{"formula": "cubic SiC (3C, F-43m) with 6.25% of the carbon atoms replaced by tin (3.0×10²¹ cm⁻³)", "case": "neutral dopants arranged periodically, fixed undoped r2SCAN cell, without spin-orbit interaction", "xc": "r²SCAN", "remark": "not checked against measurements; the doped cell is a semimetal; the valence band edge is ill-defined", "calculated mean energy of the second-lowest impurity band in the gap (above the valence band edge) [eV]": 0.80, "calculated bottom of the second-lowest impurity band in the gap (above the valence band edge) [eV]": 0.46, "calculated top of the second-lowest impurity band in the gap (above the valence band edge) [eV]": 1.20, "filling of the second-lowest impurity band in the gap [%]": 100, "share on Sn of the second-lowest impurity band in the gap [%]": 33, "share on Sn's neighbors of the second-lowest impurity band in the gap [%]": 20}
{"formula": "1.3×10²¹ cm⁻³ Sn-doped SiC (polytype 4H, P63mc, C-site dopant fraction 2.78%)", "case": "uncharged dopants in a regular array, each on a hexagonal site next to 4 silicon atoms, r2SCAN lattice as before doping, 3m symmetry at the dopant, SOC ignored", "xc": "r²SCAN", "remark": "not checked against measurements; another form is close in energy, and other methods may prefer it; the valence band edge is ill-defined", "calculated mean energy of the second-lowest impurity band in the gap (above the valence band edge) [eV]": 0.68, "calculated bottom of the second-lowest impurity band in the gap (above the valence band edge) [eV]": 0.47, "calculated top of the second-lowest impurity band in the gap (above the valence band edge) [eV]": 1.35, "filling of the second-lowest impurity band in the gap [%]": 100, "share on Sn of the second-lowest impurity band in the gap [%]": 33, "share on Sn's neighbors of the second-lowest impurity band in the gap [%]": 20}